Computed values

## ScZr2Bi(110) surface [Cmcm, orthorhombic], 8.3 Å film
HSE06 results
work function: 3.4 eV

## Ta2Mo(110) surface [I4/mmm, tetragonal], 11.3 Å film
r2SCAN results
surface energy: 2.7 J/m²

## InGa2AlO6 [C2/c], (100) surface, 9.3 Å film
HSE06 results
surface energy: 1.1 J/m²

## Nb2Si(100) surface [I4/mcm, tetragonal], 9.2 Å film
r2SCAN results
work function: 3.5 eV

## potassium metathioborate [R-3c, rhombohedral]
HSE06 results
formation energy: -0.9 eV per atom

## ordered PbSnS1.5Se0.5 [R-3m, rhombohedral]
LDA results
lowest optical phonon at the zone centre (negative if imaginary): 30.67 cm⁻¹

## MnFe6Co7 [P2/m, monoclinic], point defect Ag_Fe (site 1 of 3), 8.33% Ag
PBEsol results
density of states within about 0.4 eV of the Fermi level: 1.037 states/eV per atom
spin polarisation near the Fermi level: -38.40 %
net spin moment of the cell: 57.15 μB
largest spin moment on one atom: 2.617 μB

## Al6Ge5 [R-3c, rhombohedral], point defect Mo_Al, 1 in 24
r2SCAN results
substitution energy: 2.3 eV

## BaScAs [P4/nmm]
optB86b-vdW results
density of states within about 0.4 eV of the Fermi level: 1.077 states/eV per atom

## MgLa2Co2 [Immm], (010) surface, 11.4 Å film
AM05 results
remark: doubtful: it includes the strain energy of another functional's geometry
surface energy: 1.1 J/m²

## TaMoO4(100) surface [Cmmm, orthorhombic], 6.9 Å film
HSE06 results
theoretical band gap: 0.0 eV

## LaRh2SbAs(100) surface [P4/nmm, tetragonal], 4.4 Å film
PBEsol results
surface energy: 1.1 J/m²

## WPt12(001) surface [Im-3, cubic], 7.4 Å film
PBEsol results
density of states within about 0.2 eV of the Fermi level: 1.161 states/eV per atom

## Ag3VSe4 [P-43m], neutral Se-on-Ag antisite, 32-atom cell, from the pure elements
r2SCAN results
formation energy: 1.6 eV

## SnSiGe2 [Pmc21], neutral Ge vacancy (site 4 of 4), 32-atom cell, from the pure elements
MACE-MPA-0 (machine-learned potential) results
formation energy: 1.0 eV

## ordered Hf0.8Ti0.2N(001) surface [I4/m, tetragonal], 4.5 Å film
r2SCAN results
mean distance to the nearest neighbour: 2.176 Å
distance between the film's outermost nuclei: 2.600 Å
shortest distance between two atoms: 2.167 Å